DFT-HSE06 predicts that Ti_Ge in α-quartz GeO2 (space group No. 152) (charge +1, spin 1/2, about C1 symmetry, nucleus: O with 1 Ge at 1.76 Å and 1 Ti at 1.77 Å, 2.89 Å from the atom with the most spin) (remark: a lower, rearranged state exists) has a l = 1 component of the spin population in the atom's PAW sphere of 0.059 electrons.
transition-state theory on r2SCAN+rVV10 gives the etch step (*N)2(*NH)SiCl + H2O(g) → (*N)2(*NH)Si(OH) + HCl(g) (H2O replacing Cl) on (0001) surface of β-Si3N4 terminated by NH2 (6.0 nm⁻²) and NH (6.0 nm⁻²) (A_cell = 1.50 nm²) (remark: this method missed its lab check on barriers; the saddle may be that of another motion) a log10 of the elementary-step rate per free surface site in s⁻¹ from the gas at p = 1 Torr and T = 25 °C of -17.4, a log10 of the elementary-step rate per free surface site in s⁻¹ from the gas at p = 1 Torr and T = 250 °C of -8.4, a log10 of the elementary-step rate per free surface site in s⁻¹ from the gas at p = 1 Torr and T = 600 °C of -3.5, a base-10 logarithm of the first-order rate constant in s⁻¹ for reaction of the adsorbed reactant at 25 °C of -14.2, a base-10 logarithm of the first-order rate constant in s⁻¹ for reaction of the adsorbed reactant at 250 °C of -2.5 and a base-10 logarithm of the first-order rate constant in s⁻¹ for reaction of the adsorbed reactant at 600 °C of 3.8.
DFT-r2SCAN gives S_O in monoclinic Ga2O3 (q = +4, 3-fold coordinated O site, host O–Ga bond lengths 1.84–1.94 Å) (remark: such values missed their lab check; metastable, as the same atoms form a lower defect) an O 1s binding energy shift relative to defect-free bulk in the initial-state approximation (single atom 2.0 Å from the defect centre) of 3.64 eV, an O 1s binding energy shift relative to defect-free bulk in the initial-state approximation (single atom 2.1 Å from the defect centre) of 3.23 eV, an O 1s binding energy shift relative to defect-free bulk in the initial-state approximation (single atom 2.7 Å from the defect centre) of 1.73 eV, an O 1s binding energy shift relative to defect-free bulk in the initial-state approximation (single atom 2.8 Å from the defect centre) of 1.49 eV, an O 1s binding energy shift relative to defect-free bulk in the initial-state approximation (single atom 2.9 Å from the defect centre) of 1.42 eV and an O 1s binding energy shift relative to defect-free bulk in the initial-state approximation (single atom 3.0 Å from the defect centre) of 1.26 eV.
r2SCAN ΔSCF on HSE06 geometries gives an O atom (bonded to 3 In at 2.06 to 2.33 Å; 2.1 Å from the defect's centre; 2.5 Å into the amorphous InGaZn4O7 from the interface) at an O vacancy (charge +2; 1.4 Å into the amorphous InGaZn4O7 from the interface) in a stack of amorphous InGaZn4O7 with an amorphous Al2O3 overlayer (remark: atoms' shifts narrowly missed their lab check; one small model of the interface) an O 1s core-level shift (CLS) referenced to the same atom in the defect-free cell of 0.79 eV.
HSE06//r2SCAN+rVV10 predicts that the reaction HF(g) → F(surface) + 1/2 H2(g) on F-covered GaAs(110) at a coverage of 13.3 F atoms/nm², starting from the clean surface (1.35 nm² slab cell) (remark: r2SCAN+rVV10 missed its lab check on metals; a rebuilt layer, which a real surface needn't reach) has a cumulative average reaction energy up to this coverage, starting from zero of -0.44 eV.
DFT-HSE06 gives the Be_Al–V_N complex in AlN (total magnetization (μB): 1 for q = +1, 0 for q = 0) a mass-weighted displacement ΔQ between charge states +1 and 0 of 2.34 amu^½ Å and a largest shift in atomic position between the relaxed +1 and 0 charge states of 0.33 angstrom.
DFT-r2SCAN gives an O atom (bonded to 2 In and 1 Ga; 3.69 Å from the defect) at an O vacancy with one H 4.2 Å away (charge -1; as H on metal; the missing O was bonded to 2 In, 1 Ga and 1 Zn; the metals nearest to the vacant site are In at 1.6 Å, In at 2.0 Å, Zn at 2.2 Å, Ga at 3.3 Å and Ga at 3.4 Å) in amorphous InGaZnO4 (a-InGaZnO4) (remark: not checked against measurements; a learned potential made the glass; metals trap two of the electrons, and in HSE06 such forms are almost never as stable as charge +1; without the cell's charged background, about 0.2 eV higher per unit of positive charge; with the core hole its sign may differ) an O 1s binding energy shift in the initial-state approximation, relative to the O mean in the pristine film of -0.17 eV and an O 1s binding energy shift in the initial-state approximation, relative to the same atom without the defect of -0.24 eV.
r2SCAN+rVV10 predicts that a bilayer of α-In2Se3-type Ga2Te3 (fourfold side down) on α-In2Se3-type Ga2Te3 (fourfold side up) sliding from AcBbA BaAcB to AcBbA CbBaC stacking (site order: bottom to top, uppercase = anion) (remark: not checked against measurements; a layer's own planes slip at some shifts, so it may keep its form only by symmetry) has a lattice parameter fixed to that of the isolated monolayer of 4.093 angstrom and an interlayer binding energy (in AcBbA CbBaC stacking) of 15.68 meV/Å².
DD-PBE0 on HSE06 geometries predicts that the La_Zr–H_i complex in ZrSiO4 (space group No. 141) (charge +2, spin 1, about C1 symmetry, nucleus: O with 1 Si at 1.66 Å and 2 Zr at 2.23 to 2.31 Å, 7.93 Å from the atom with the most spin) (remark: the defect's images may have set the spin's place) has an isotropic ¹⁷O HFCC of -30.0 MHz, a ¹⁷O anisotropic hfi parameter (A∥ − a)/2 of -33.4 MHz, an electric quadrupole interaction constant eQV_zz/h of O-17 of -5.07 MHz and a net unpaired spin inside the atomic Voronoi polyhedron of 0.403 electrons.
r2SCAN-D4//ωB97X-D3(BJ) predicts that the protonolysis reaction ZrF4 + CH3CH(CH3)OH → Zr(CH3CH(CH3)O)F3 + HF in the gas phase (remark: the same calculation in ωB97M-V missed its lab check on transition metals' reaction enthalpies) has an enthalpy of reaction at 298 K of 30.1 kJ mol⁻¹.
HSE06 on r2SCAN geometries predicts that an O atom (bonded to 3 In and 1 Ga; to 2 In and 1 Ga without the defect; 3.33 Å from the defect) at interstitial H (charge -1; as a hydroxyl; nearest metals In at 2.7 Å, In at 2.9 Å, Ga at 3.1 Å, Ga at 3.2 Å and In at 3.2 Å) in amorphous mixed oxide of indium, gallium and zinc in the atomic proportions 1:2:1 (remark: such values missed their lab check; a learned potential made the glass; metals trap two of the electrons, and in HSE06 such forms are almost never as stable as charge +1; includes a lasting rearrangement of the glass) has a ¹⁷O quadrupole coupling constant (C_Q) of 2.65 MHz.
RPBE on r2SCAN geometries predicts that dissolved Sn in NbSi2 (space group P6222) (rich limits set by the pure elements or spontaneous vacancies, ignoring other compounds) (remark: the same calculation in r2SCAN missed its lab check) has an equilibrium Ea for Si-vacancy-assisted diffusion from the ground-state site, Nb-rich of 2.04 eV and an equilibrium activation energy for diffusion by the Si vacancy mechanism, relative to its most stable site (Si-rich limit) of 2.83 eV.
DD-PBE0 on HSE06 geometries gives the P_Si–V_Hf complex in zircon-type HfSiO4 (charge 0, spin 1/2, about C1 symmetry, nucleus: O with 1 Si at 1.70 Å and 1 Hf at 2.36 Å, with the most spin) (remark: this charge is never the stable one) an isotropic ¹⁷O HFCC of -41.1 MHz, a ¹⁷O anisotropic hfi parameter (A∥ − a)/2 of -132 MHz, an electric quadrupole interaction constant eQV_zz/h of O-17 of -15.0 MHz and a net unpaired spin inside the atomic Voronoi polyhedron of 0.897 electrons.
RPBE//rev-vdW-DF2 predicts that SiH3CH3/Si-terminated Mo3Si(110) with an Br precoverage of 7.4 nm⁻² (slab cell with a surface area of 1.35 nm²) (remark: the same calculation in rev-vdW-DF2 missed its lab check on clean surfaces) has a ΔE_ads (negative for stable adsorption) of 0.12 eV.
RPBE on r2SCAN geometries predicts that vacancy-mediated migration of nickel in MoC (space group No. 187) (occupying the Mo lattice site, associated with a missing Mo atom) (remark: the same calculation in r2SCAN missed its lab check) has an activation energy of diffusion at a fixed vacancy concentration of 2.29 eV.
r2SCAN molecular dynamics gives the Se PKA in WSe2 (polytype 2H, knock-on atom with 3 bonds to W, 150-atom box at 0 K, r2SCAN+rVV10 cell parameters, knock-on direction roughly 3° from [000-1] and 128° away from heading toward a bonded neighbor, W atom 4.9 Å ahead lying 0.2 Å off the launch axis, initial kinetic energy 46.9 eV, one simulation) a primary knock-on atom (PKA) kinetic energy Ek at a simulation time of 696.85 fs of 0.05 eV, a primary knock-on atom (PKA) kinetic energy Ek at a simulation time of 1039.26 fs of 0.04 eV and a primary knock-on atom (PKA) kinetic energy Ek at a simulation time of 1562.83 fs of 0.02 eV.
HSE06 on r2SCAN geometries gives a Ga atom (bonded to 4 O; 3.15 Å from the defect) at interstitial H (charge -1; as a hydroxyl; nearest metals In at 2.4 Å, Ga at 2.4 Å, Ga at 2.5 Å, Ga at 2.8 Å and Ga at 3.1 Å) in amorphous ternary oxide containing indium and gallium in a mole ratio of 1 to 1 (remark: such values missed their lab check; a learned potential made the glass; it may ionize in a larger cell; metals trap two of the electrons, and in HSE06 such forms are almost never as stable as charge +1) a ⁷¹Ga quadrupole coupling constant (C_Q) of 16.6 MHz.
r2SCAN + T-matrix and Boltzmann transport gives Se_O in α-Al2O3 (space group No. 167) (charge state +4, off-site Se (interstitial–vacancy-like), free-carrier scattering neglected, defect concentration 1×10²⁰ cm⁻³) (remark: this method missed its lab check on dopants that give free carriers; the defect's scattering is probably a little low) a 300 K lattice thermal conductivity k⊥c of 22.5 W m⁻¹ K⁻¹ and a κph(300 K) along c of 23.5 W m⁻¹ K⁻¹.
harmonic transition-state theory on RPBE//rev-vdW-DF2 gives the reaction H2O* + F* → HF* + OH* on Rh(111) precovered with 11.9 F per nm² (1.01 nm² cell) (remark: an adsorbed state may be short-lived; the barrier may be too low, as DFT didn't follow the whole path) a log10 of the site-normalized backward rate constant in s⁻¹ at unit coverages, 300 °C of 1.8.
DFT-HSE06 predicts that Sn_Y in C-type Y2O3 (charge -2, spin 1/2, on the Y site with 6 O at a mean 2.28 Å, about C3 symmetry, nucleus: Y with 6 O at 2.25 to 2.32 Å, 5.9 Å from the atom with the most spin, mean of 3 alike) (remark: this charge is never the stable one; the isotropic part lacks core polarization) has an yttrium-89 principal hyperfine coupling closest to zero of -0.60 MHz, an intermediate-magnitude principal component of A(⁸⁹Y) of -0.62 MHz and an yttrium-89 principal hyperfine coupling of greatest magnitude of -0.90 MHz.
DFT-r2SCAN predicts that an O atom (bonded to 2 In and 2 Zn; 2.98 Å from the defect) at an O vacancy (charge 0; the missing O was bonded to 2 In and 1 Zn; nearest metals In at 2.0 Å, Zn at 2.3 Å, In at 2.6 Å, Zn at 2.6 Å and In at 3.0 Å) in amorphous mixed oxide of indium, gallium and zinc in the atomic proportions 2:1:3 (remark: such values missed their lab check; a learned potential made the glass; it may ionize in a larger cell) has a ¹⁷O quadrupole coupling constant (C_Q) of 3.43 MHz and an EFG asymmetry parameter η of 0.11.
RPBE on r2SCAN geometries predicts that Os on Mo's site in MoSi2 (space group I4/mmm) (rich limits set by the pure elements or spontaneous vacancies, ignoring other compounds) (remark: not checked against measurements; may not be converged with the cell's size) has a defect formation energy of dissolved Os, Mo-rich chemical potentials, bulk Os reference of 0.85 eV and a defect formation energy of dissolved Os, Si-rich chemical potentials, bulk Os reference of -0.53 eV.
r2SCAN molecular dynamics predicts that the P PKA in InP (space group No. 216) (one simulation of a primary knock-on atom with 4 bonds to indium, 0 K cell of 144 atoms, launched with 17.2 eV roughly 3° off [-1-1-1] and 3° from head-on toward a bonded neighbor, launch line passing 0.1 Å from the indium atom 2.5 Å ahead) (remark: may be off, as a trajectory didn't conserve energy well) has a primary knock-on atom (PKA) kinetic energy Ek at a simulation time of 4.39 fs of 15.58 eV, a primary knock-on atom (PKA) kinetic energy Ek at a simulation time of 5.53 fs of 14.36 eV, a primary knock-on atom (PKA) kinetic energy Ek at a simulation time of 7.99 fs of 10.09 eV, a primary knock-on atom (PKA) kinetic energy Ek at a simulation time of 12.92 fs of 0.45 eV, a primary knock-on atom (PKA) kinetic energy Ek at a simulation time of 18.62 fs of 4.21 eV and a primary knock-on atom (PKA) kinetic energy Ek at a simulation time of 26.02 fs of 7.63 eV.
harmonic transition-state theory on RPBE//rev-vdW-DF2 predicts that the reaction Al(N(CH3)2)(C2H5)2* → Al(N(CH3)2)(C2H5)* + C2H5* on Al-terminated D023-ZrAl3(110) has a log10 kf(200 °C) in s⁻¹ of 12.8, a log10 kf(300 °C) in s⁻¹ of 13.0, a log10 kf(400 °C) in s⁻¹ of 13.1, a log10 of the site-normalized backward rate constant in s⁻¹ at unit coverages, 300 °C of 7.9 and a base-10 logarithm of the reactive sticking coefficient at 300 °C of -1.8.